According to r2SCAN, C on P's site next to Se on P's site in zinc-blende InP in F-43m (charge 0, Cs symmetry, local vibrational mode: the highest of 3, mainly a stretch of In-C) has a share of the mode's kinetic energy (on the defect's C) of 0.95, a share of the mode's kinetic energy (on an In 2.20 Å from the defect's C) of 0.03 and an angle of the motion from a ⟨100⟩ direction (for the defect's C) of 27 degrees.
At the r2SCAN level, the C$_{\mathrm{Ge}}$-S$_{\mathrm{Ge}}$ complex in diamond-cubic Ge (at the measured lattice, charge 0, C3v symmetry, local vibrational mode: the 2nd highest of 2) shows a share of the mode's kinetic energy (on the defect's C) of 0.28, a share of the mode's kinetic energy (on a Ge 1.95 Å from the defect's C, the highest in share of 3 such) of 0.13, a share of the mode's kinetic energy (on a Ge 1.95 Å from the defect's C, the 2nd highest in share of 3 such) of 0.13, a share of the mode's kinetic energy (on a Ge 1.95 Å from the defect's C, the 3rd highest in share of 3 such) of 0.13 and an angle of the motion from a ⟨111⟩ direction (for the defect's C) of 0 degrees.
According to r2SCAN, Sn on In's site next to interstitial H in CuAu-I ordered InGaAs2 in P-4m2 (In and Ga in alternate (001) planes (the real alloy is mostly random), charge 0, Cs symmetry, local vibrational mode: the highest of 3, mainly a stretch of Sn-H) has a share of the mode's kinetic energy (on the defect's H) of 0.99 and an angle of the motion from the c axis (for the defect's H) of 59 degrees.
At the r2SCAN level, Al on Zr's site next to Si on Zr's site in monoclinic ZrO2 in P21/c (charge -1, C1 symmetry, local vibrational mode: the highest of 3) shows a share of the mode's kinetic energy (on the defect's Si) of 0.35, a share of the mode's kinetic energy (on an O 1.65 Å from the defect's Si) of 0.29, a share of the mode's kinetic energy (on an O 1.66 Å from the defect's Si, the higher in share of 2 such) of 0.25 and a share of the mode's kinetic energy (on an O 1.66 Å from the defect's Si, the lower in share of 2 such) of 0.02.
According to r2SCAN, interstitial O next to interstitial O in bixbyite In2O3 in Ia-3 (charge -2, C1 symmetry, local vibrational mode: the 3rd highest of 5) has a share of the mode's kinetic energy (on an O 2.55 Å from the defect's O, the higher in share of 2 such) of 0.32, a share of the mode's kinetic energy (on an O 2.55 Å from the defect's O, the lower in share of 2 such) of 0.16, a share of the mode's kinetic energy (on the defect's O nearest to In) of 0.16, a share of the mode's kinetic energy (on an O 2.54 Å from the defect's O) of 0.09, a share of the mode's kinetic energy (on a nearby O) of 0.06 and a share of the mode's kinetic energy (on an O 2.63 Å from the defect's O) of 0.04.
According to r2SCAN, the O$_{\mathrm{S}}$-H$_{\mathrm{i}}$ complex in 2H-MoS$_{2}$ (2H polytype, at the measured lattice, charge 0, Cs symmetry, local vibrational mode: the highest of 4, mainly a stretch of O-H) has a share of the mode's kinetic energy (on the defect's H) of 0.94, a share of the mode's kinetic energy (on the defect's O) of 0.06 and an angle of the motion from the c axis (for the defect's H) of 10 degrees.
According to r2SCAN, Ca on Y's site next to Si on Y's site in cubic Y2O3 in Ia-3 (charge +1, C1 symmetry, local vibrational mode: the 3rd highest of 4, mainly a stretch of O-Si) has a share of the mode's kinetic energy (on an O 1.69 Å from the defect's Si, the higher in share of 2 such) of 0.55, a share of the mode's kinetic energy (on the defect's Si) of 0.35, a share of the mode's kinetic energy (on an O 1.69 Å from the defect's Si, the lower in share of 2 such) of 0.03 and an angle of the motion from a ⟨111⟩ direction (for the defect's Si) of 17 degrees.
According to r2SCAN, the Mo$_{\mathrm{W}}$-H$_{\mathrm{i}}$ complex in tungstenite (WS$_{2}$) in P6$_{3}$/mmc, #194 (2H polytype, at the measured lattice, charge 0, Cs symmetry, local vibrational mode: the highest of 4, mainly a stretch of S-H) has a share of the mode's kinetic energy (on the defect's H) of 0.98, a share of the mode's kinetic energy (on an S 1.40 Å from the defect's H) of 0.02 and an angle of the motion from the c axis (for the defect's H) of 46 degrees.
According to r2SCAN, N on O's site next to N on O's site in hexagonal La2O3 in P-3m1 (charge +4, at a 4-fold site of O, Ci but nearly C2h symmetry, local vibrational mode: the only one, mainly a stretch of N-N) has a share of the mode's kinetic energy (on one of the defect's two N) of 0.50, a share of the mode's kinetic energy (on the other of the defect's two N) of 0.50 and an angle of the motion from the c axis (for the other of the defect's two N) of 52 degrees.
According to r2SCAN, the Si$_{\mathrm{Ge}}$-V$_{\mathrm{O}}$ complex in rutile GeO$_{2}$ in P4$_{2}$/mnm, #136 (charge 0, C2v symmetry, local vibrational mode: the 2nd highest of 2, in a phonon gap) (remark: may lie within the host's longitudinal optical band) has a share of the mode's kinetic energy (on an O 1.76 Å from the defect's Si, the 3rd highest in share of 3 such) of 0.03 and an angle of the motion from the c axis (for the defect's Si) of 87 degrees.
At the r2SCAN level, the Sn$_{\mathrm{C}}$-C$_{\mathrm{i}}$ complex in C in Fd$\bar{3}$m, #227 (charge -1, Cs symmetry, local vibrational mode: the 5th highest of 5 found about its light atoms, mostly of atoms other than the defect's C) (remark: the defect has a further local mode, which wasn't calculated) shows a share of the mode's kinetic energy (on a C 1.39 Å from the defect's C) of 0.26, a share of the mode's kinetic energy (on a C 1.37 Å from the defect's C) of 0.14, a share of the mode's kinetic energy (on a C 1.32 Å from the defect's C) of 0.11, a share of the mode's kinetic energy (on a nearby C, the highest in share of 3 such) of 0.11, a share of the mode's kinetic energy (on a nearby C, the 2nd highest in share of 3 such) of 0.07 and a share of the mode's kinetic energy (on the defect's C) of 0.04.
According to r2SCAN, the V$_{\mathrm{O}}$-H$_{\mathrm{i}}$ complex in zircon (ZrSiO$_{4}$) (charge -3, C1 symmetry, local vibrational mode: the highest of 3, mainly a stretch of Zr-H) has a share of the mode's kinetic energy (on the defect's H) of 0.99 and an angle of the motion from the c axis (for the defect's H) of 82 degrees.
At the r2SCAN level, In on Ga's site next to Si on Ga's site in wurtzite GaN in P63mc (charge +1, C1 symmetry, local vibrational mode: the highest of 7, mainly a stretch of N-Si) shows a share of the mode's kinetic energy (on an N 1.76 Å from the defect's Si) of 0.66, a share of the mode's kinetic energy (on the defect's Si) of 0.21 and an angle of the motion from the c axis (for the defect's Si) of 69 degrees.